DFT results

gas-phase dissociation SiH3CH2SiH2Me → SiH3CHSiH2CH3 + H, parent molecule: 1,3-disilabutane; PBE0-D3(BJ)//ωB97X-D3(BJ) (remark: not checked against measurements); BDE at 0 K 4.06 eV
gas-phase dissociation AsMe2 → AsMe + CH3; r2SCAN-D4//ωB97X-D3(BJ) (remark: not checked against measurements); BDE at 0 K 2.39 eV
loss of PF3 from Co(CO)(NO)(PF3) to give Co(CO)(NO) in the gas phase; B2GP-PLYP-D3(BJ)//ωB97X-D3(BJ) (remark: not checked against measurements); BDE at 0 K 1.33 eV
gas-phase dissociation BMe2(OH) → BMe2 + OH; PBE0-D3(BJ)//ωB97X-D3(BJ) (remark: not checked against measurements); BDE at 0 K 6.20 eV
gas-phase reaction (GaBr3)2 → 2 GaBr3; r2SCAN-D4//ωB97X-D3(BJ) (remark: not checked against measurements); BDE at 0 K 0.92 eV
gas-phase dissociation SH(NEtMe) → SH + NEtMe; B2GP-PLYP-D3(BJ)//ωB97X-D3(BJ) (remark: not checked against measurements); BDE at 0 K 2.43 eV
gas-phase dissociation TeCl(OMe) → TeCl + OCH3; CCSD(T)//ωB97X-D3(BJ) (remark: not checked against measurements); BDE at 0 K 2.30 eV
the gas-phase dissociation Ti(C5Me5)(OMe)2 → Ti(OMe)2 + C5Me5; PBE0-D3(BJ)//ωB97X-D3(BJ) (remark: not checked against measurements); BDE at 0 K 3.81 eV
removal of one fluorine atom from an isolated C2F3Cl molecule to leave CFClCF, parent molecule: chlorotrifluoroethylene; CCSD(T)//ωB97X-D3(BJ) (remark: not checked against measurements); BDE at 0 K 5.40 eV
the gas-phase dissociation Cr(CO)2 → Cr(CO) + CO; ωB97M-V//ωB97X-D3(BJ) (remark: not checked against measurements; spin-contaminated); BDE at 0 K 0.45 eV
gas-phase dissociation EtSH → CH2SH + CH3, parent molecule: ethanethiol; PBE0-D3(BJ)//ωB97X-D3(BJ) (remark: not checked against measurements); BDE at 0 K 3.44 eV
loss of CO from FeI2(CO) to give FeI2 in the gas phase; CCSD(T)//ωB97X-D3(BJ) (remark: not checked against measurements); BDE at 0 K 0.58 eV
removal of one chlorine atom from an isolated SiFClBr2 molecule to leave SiFBr2; B2GP-PLYP-D3(BJ)//ωB97X-D3(BJ) (remark: not checked against measurements); BDE at 0 K 4.60 eV
loss of SiH3 from V(SiH3)Cl3 to give VCl3 in the gas phase; r2SCAN-D4//ωB97X-D3(BJ) (remark: not checked against measurements); BDE at 0 K 1.50 eV
the gas-phase dissociation Al(NMe2) → Al + NMe2; B2GP-PLYP-D3(BJ)//ωB97X-D3(BJ) (remark: not checked against measurements); BDE at 0 K 3.78 eV
gas-phase bond cleavage of CF3CF=CHF giving CF3CFCH + F, parent molecule: (Z)-1,2,3,3,3-pentafluoropropene; r2SCAN-D4//ωB97X-D3(BJ) (remark: not checked against measurements); BDE at 0 K 5.10 eV